Computed values

Calculations on CoPd5 (space group R32) (under 3 GPa) with MS-PBEl yield an electronic density of states near the Fermi level (within about 0.2 eV) of 1.227 states/eV per atom, a spin polarisation of the electronic states near the Fermi level of -72.19 % and a maximum spin magnetic moment on a single atom of 2.328 μB.
Calculations on C14H16Cu2N8S4 (space group P-1) (at 1 GPa) with MN15 yield a maximum spin magnetic moment on a single atom of 0.497 μB.